Computed values

Calculations on a shorted capacitor of tetragonal (P4mm) KNbO3 (001) between Rh-ended RhAl(001) electrodes (16 cation planes thick, ending in NbO2 below and KO above, CsCl-type RhAl strained to fit the film, abrupt single-domain model, polarized toward the top interface, reached by spontaneous reversal from the opposite polarity, planes counted from the interface that the polarization points away from) with r²SCAN+rVV10 (remark: not checked against measurements; the electrode is strained by up to 5.6%) yield an out-of-plane polar cation-anion offset in cation plane 13 of 0.15 Å, an out-of-plane polar cation-anion offset in cation plane 14 of 0.08 Å, an out-of-plane polar cation-anion offset in cation plane 15 of 0.16 Å and an out-of-plane polar cation-anion offset in cation plane 16 of -0.20 Å.
Calculations on a short-circuited V(001)/PbZr0.5Ti0.5O3(001)/V(001) capacitor with a tetragonal P4mm film (16 cation planes thick, ending in (Zr,Ti)O2 below and PbO above, ordered alloy, bcc V strained to fit the film, single domain, polarized toward the top interface, planes counted from the interface that the polarization points away from) with r²SCAN+rVV10 (remark: not checked against measurements; the electrode is strained by up to 5.3%) yield an out-of-plane polar cation-anion offset in cation plane 13 of 0.38 Å, an out-of-plane polar cation-anion offset in cation plane 14 of 0.47 Å, an out-of-plane polar cation-anion offset in cation plane 15 of 0.41 Å and an out-of-plane polar cation-anion offset in cation plane 16 of 0.23 Å.